Calculated properties

amorphous In-Ga-Zn oxide (In:Ga:Zn = 1:3:6), O atom (bonded to 2 Ga and 1 Zn; 3.81 Å from the defect) at an O vacancy (charge +2; the missing O was bonded to 4 Zn; nearest metals Zn at 2.4 Å, Zn at 2.8 Å, Zn at 3.0 Å, Zn at 3.1 Å and Ga at 3.6 Å); HSE06 on r2SCAN geometries (remark: such values missed their lab check; a learned potential made the glass; includes a lasting rearrangement of the glass); ¹⁷O QCC (C_Q) 5.38 MHz
wurtzite gallium nitride, Be-for-Ga substitution, charge 0, spin 1/2, about C3v symmetry, nucleus: Ga with 4 N at 1.93 to 1.95 Å, 1.94 Å from the atom with the most spin, mean of 3 alike; PBEsol on HSE06 geometries (remark: the isotropic part lacks core polarization); Fermi contact term for ⁶⁹Ga -71.1 MHz; b(⁶⁹Ga) (axial hf term, A∥ = a + 2b) -1.36 MHz
regular Ge-Ge bond with an added H atom near the nitrided GeO2/Ge(001) interface, distance from interface 2 into the Ge: 1.1 Å; HSE06 (remark: one site in one model; the passivant doesn't stay bonded at the defect; the defect moves or rebonds away from this site; this method missed its lab check); Fermi contact coupling of 73Ge at the atom carrying the most spin, charge state 0 -223.7 MHz
inward diffusion of Si at the Al-terminated γ-TiAl(110) surface, indices of the four-atom cell, 1.5 Si atoms/nm², from its most stable site on the surface to that up to 2.15 Å deep; rev-vdW-DF2 (remark: not checked against measurements; metastable, as a structure with a displaced host atom lies lower; a whole plane shifted sideways, so it may depend on the slab's size; a lower route may have been missed; the saddle leads to a state with a displaced host atom); ZPE-uncorrected overall barrier 1.89 eV
amorphous indium-gallium oxide (3:1 In:Ga), O atom (bonded to 3 In and 1 Ga at 2.07 to 2.21 Å), no defects, quench #7; LAK on r2SCAN geometries (remark: such values missed their lab check; a learned potential made the glass); ¹⁷O QCC (C_Q) 2.16 MHz
reaction Ni(EtCp)2(g) + SiH3CH3(g) → NiSi(s) + 2 cyclo[C(CHCH3)CHCHCHCH](g) + 1/2 C2H4(g) + 3 H2(g); rev-vdW-DF2 (remark: this method missed its lab check, putting depositions too far uphill); electronic energy of reaction 1.16 eV; ΔG at 200 °C with each gas at 1 bar -1.43 eV; ΔG at 300 °C with each gas at 1 bar -1.87 eV; ΔG at 400 °C with each gas at 1 bar -2.32 eV
water molecule taken up intact or as two OH groups by an amorphous oxide of indium, gallium and zinc in the atomic ratio 1:1:4, at a site beside a void where it rests at charge 0 as two hydroxyls, with O bonded to Zn at 2.06 Å, Zn at 2.14 Å, In at 2.20 Å, and O bonded to Zn at 2.06 Å, In at 2.20 Å; DD-PBE0 (remark: a learned potential made the glass; not checked against measurements, and a related check on crystals missed; one site in one model; includes a lasting rearrangement of the glass); E_2OH − E_molecule -1.37 eV
gaseous V(O)Et3, name: triethyloxovanadium; binary-encounter-Bethe (BEB) theory on G0W0 levels//ωB97X-D3(BJ) (remark: not checked against measurements); ⟨σ_ion v⟩ for Maxwellian electrons at kT_e = 2 eV 5.4e-16 m³/s; ⟨σ_ion v⟩ for Maxwellian electrons at kT_e = 3 eV 4.5e-15 m³/s; ⟨σ_ion v⟩ for Maxwellian electrons at kT_e = 5 eV 3.1e-14 m³/s; ⟨σ_ion v⟩ for Maxwellian electrons at kT_e = 10 eV 1.6e-13 m³/s
amorphous Ga-Zn oxide (Ga:Zn = 2:1), O atom (bonded to 2 Ga and 1 Zn at 1.86 to 2.01 Å), defect-free, quenched sample 7; r2SCAN with semicore states (remark: such values missed their lab check; a learned potential made the glass); ¹⁷O QCC (C_Q) 4.70 MHz
gas-phase dissociative ionization e⁻ + Co(MeCp)(C4H6) → Co(MeCp) + 1,3-C4H6⁺ + 2 e⁻, ligand: butadiene; B2GP-PLYP-D3(BJ)//ωB97X-D3(BJ) (remark: not checked against measurements); thermochemical threshold Eth(0 K) 12.30 eV
α-cristobalite SiO2(101) with 4.9 single silanols per nm², reaction O-In(NMe2)2* + NH3 → O-In(NH2)(NMe2)* + HNMe2 (co-reactant's ligand exchange; following O-H* + In(NMe2)3 → O-In(NMe2)2* + HNMe2; the grafted In is bonded to one O and one OH of the surface), 1.63 nm² cell; HSE06-D3(BJ)//r2SCAN+rVV10 (remark: r2SCAN+rVV10 missed its lab check on barriers; a barrierless path may exist; a higher saddle may lie on the way; a lower path may exist; the path ends above the lowest product, and the step's own rise may be far lower; the saddle covers only a later part of the step; the starting surface has a lower form); overall energy barrier including desorption (largest rise from any state to a subsequent one) 1.42 eV
insertion reaction SiF4 + SiF2 → SiF3SiF3 in the gas phase; PBE0-D3(BJ)//ωB97X-D3(BJ); molar reaction enthalpy ΔrH at T = 298 K -127.4 kJ mol⁻¹